Calculated properties

B2GP-PLYP-D3(BJ)//ωB97X-D3(BJ) gives the gas-phase dissociative ionization e⁻ + SbCl3(PMe3) → SbCl2(PMe3) + Cl⁺ + 2 e⁻ (remark: not checked against measurements) an Eth (thermochemical, 0 K) of 16.21 eV.
CCSD(T)//ωB97X-D3(BJ) predicts that the gas-phase electron-impact dissociative ionization e + TaF5(NH3) → TaF4(NH3)⁺ + F + 2e (remark: not checked against measurements) has an Eth (thermochemical, 0 K) of 12.82 eV.
r2SCAN-D4//ωB97X-D3(BJ) predicts that the gas-phase dissociative electron attachment e⁻ + Zr(OMe)3(OSiMe3) → Zr(OMe)3 + OSiMe3⁻ (remark: not checked against measurements) has an Eth (thermochemical, 0 K) of 2.68 eV.
r2SCAN-D4//ωB97X-D3(BJ) predicts that the gas-phase dissociative ionization e⁻ + Ti(SiH3)(NMe2)3 → Ti(SiH3)(NMe2)2 + NMe2⁺ (rearranged) + 2 e⁻ (remark: not checked against measurements) has an Eth (thermochemical, 0 K) of 9.56 eV.
r2SCAN-D4//ωB97X-D3(BJ) predicts that the gas-phase ion-pair formation e⁻ + Mg(NH2)(NHtBu) → Mg(NH2)⁻ + NHtBu⁺ (rearranged) + e⁻ (remark: not checked against measurements) has an Eth (thermochemical, 0 K) of 7.19 eV.
ωB97M-V//ωB97X-D3(BJ) gives the gas-phase dissociative electron attachment e⁻ + SbCl2(OiPr) → SbCl2 + OiPr⁻ (remark: not checked against measurements) an Eth (thermochemical, 0 K) of 1.44 eV.
B2GP-PLYP-D3(BJ)//ωB97X-D3(BJ) gives the gas-phase ion-pair formation e⁻ + Y(vinyl)3 → Y(vinyl)2⁺ + C2H3⁻ + e⁻ (remark: not checked against measurements) an Eth (thermochemical, 0 K) of 8.24 eV.
B2GP-PLYP-D3(BJ)//ωB97X-D3(BJ) gives the gas-phase dissociative electron attachment e⁻ + YPhCl2 → YCl2⁻ + Ph (remark: not checked against measurements) an Eth (thermochemical, 0 K) of 1.94 eV.